First-principles data

At the rev-vdW-DF2 level, the reaction SiH3SiH2* → SiH3* + SiH2* on Ru(10-15) (remark: not checked against measurements; an adsorbate has partly split) shows a reaction energy with each species adsorbed separately of -0.57 eV. At the RPBE//r2SCAN+rVV10 level, the reaction N-MoCl4* + NH3 → N-MoCl3(NH2)* + HCl (co-reactant's ligand exchange; following N-H* + MoCl5 → N-MoCl4* + HCl; the grafted Mo is bonded to one N of the surface; one surface proton has also moved) on β-Si3N4(0001) with 6.0 surface NH2 and 6.0 surface NH species per square nanometre (in-plane supercell area 1.50 nm²) (remark: not checked against measurements; other bonds change too) shows an energy of the separated products relative to the separated reactants of 0.63 eV, a reaction energy to the adsorbed product state, referenced to the separated reactants, before desorption of 0.44 eV and a desorption energy of the gas-phase product of 0.19 eV. According to rev-vdW-DF2, dissociation of adsorbed Mo(CH3C(CH2)(CH3)N) into Mo* and CH3C(CH2)(CH3)N* on Mo(321) (remark: this method puts whole depositions too far uphill) has a reaction energy with each species adsorbed separately of -0.14 eV. According to r2SCAN+rVV10, the reaction O-H* + AlMe3 → O-AlMe2* + CH4 (AlMe3 = trimethylaluminium) on methyl-terminated amorphous SiO2 with residual OH (2.8 Si-CH3 and 1.4 OH per nm²), a model of SiOCH (in-plane cell area 1.45 nm²) (remark: not checked against measurements; one patch of a glass that a learned potential made; the slab may have a lower form) has an energy of the adsorbed products relative to the separated reactants of -2.30 eV, a reaction energy between isolated reactants and isolated products of -2.12 eV and an E_des of the gaseous product of 0.18 eV. According to rev-vdW-DF2//r2SCAN+rVV10, the reaction TaCl5 → TaCl5* (between the inhibitors) at a full inhibitor layer of (dimethylamino)trimethylsilane (bound by SiMe3(NMe2) → SiC5H14N* + ½ H2; 2.0 per nm²) on W(110) (clean surface) (in-plane cell area 1.48 nm²) (remark: not checked against measurements; the inhibitors move aside, over an unknown barrier) has an energy of the adsorbed products relative to the separated reactants of -2.93 eV. According to r2SCAN+rVV10//rev-vdW-DF2, the reaction Al(CH3)F* → Al(CH3)* + F* on Rh(211) (remark: this method puts whole depositions too far uphill; the slab's lower magnetic state isn't used) has a reaction energy with each species adsorbed separately of 0.33 eV. According to r2SCAN+rVV10//rev-vdW-DF2, the reaction CH3C(O)CHC(O)CH2O* + O* → CH3C(O)CHC(O)CHO* + OH* on the Cu(111) surface (remark: not checked against measurements) has a reaction energy with each species adsorbed separately of -0.22 eV.